DFT results

Task: estimate the r2SCAN+rVV10//rev-vdW-DF2 result for CH₃ adsorbed on Rh(211) already carrying 5.6 Cl adatoms per square nanometre (1.07 nm² cell) (remark: the same calculation in rev-vdW-DF2 missed its lab check on clean surfaces; the slab's lower magnetic state isn't used).
Answer: adsorption energy (negative if bound) -1.83 eV and change in adsorption energy from the clean surface (positive if weaker) 0.57 eV

Task: estimate the optB88-vdW//rev-vdW-DF2 result for HI adsorbed on Ru(0001) precovered with 1.9 (Cp) per nm² (1.59 nm² cell) (remark: the same calculation in rev-vdW-DF2 missed its lab check on clean surfaces).
Answer: adsorption energy (negative if bound) -0.68 eV